First-principles data

r2SCAN+rVV10 gives orthorhombic BaHfSe3 in No. 62 a calculated density of 6.65 g/cm³, an E_hull (compound itself excluded from the hull) of 30 meV atom⁻¹ and a crystal binding energy relative to isolated atoms of 5.32 eV/atom.
DFT-r2SCAN gives antiperovskite Co3PdN a V/N of 11 A^3/atom.